DFT results

[r2SCAN meta-GGA] InAlPAs (Pmn21): energy of formation = -0.52 eV per atom
[r2SCAN meta-GGA] ScRuSn5 (P4/mmm): energy of formation = -0.13 eV per atom
[DFT (PBEsol)] Fe5PtPdNi (Immm): energy of formation = -0.02 eV per atom
[r2SCAN meta-GGA] rocksalt SrO: energy of formation = -3.01 eV per atom [experimental value: formation enthalpy -590.4 kJ/mol (298 K)]
[DFT-LDA] PtNiAl2 (P4/mmm): energy of formation = -0.86 eV per atom
[HSE06 hybrid DFT] Mg2Sn5S5Se2 (R3m) (remark: doubtful: it includes the strain energy of another functional's geometry): energy of formation = -0.64 eV per atom
[PET-OMat-S (machine-learned potential)] Fe3Mn (P2/m): energy of formation = 0.05 eV per atom
[DFT-LDA] PbBi4S7 (Cm) (remark: doubtful: it includes the strain energy of another functional's geometry): energy of formation = -0.53 eV per atom